First-principles data

* CrBS₃ [R3̄c]: DFT (r2SCAN) volume 16.2 Å³/atom
* CsHgInF₆ [Pmmm]: DFT (r2SCAN) net magnetic moment 0.00 μB/atom
* Rb2NaBa2BiI4 [P2/m]: DFT (r2SCAN) calculated least direct gap 1.38 eV
* Mn₃Ti₅O₁₂ [P1]: r2SCAN+U (remark: the magnetic order is undecided) net magnetic moment 0.15 μB/atom
* VMo₂P₃ [P6₃/mmc]: DFT (r2SCAN) bulk modulus 212 GPa
* HoThAsSe [P4/mmm]: DFT (r2SCAN) bulk modulus 97 GPa
* Cu₂NiAlO₄ [P2/m]: r2SCAN+U largest atomic moment 1.46 μB, magnetisation 0.14 T, size of the spin polarisation at Fermi level 100 %, lead of parallel spins over the best other order 49.3 meV per magnetic atom
* Ni₂FeO₃(OH) [Pm]: r2SCAN+U density 5.37 g/cm³, energy above competing phases 86 meV/atom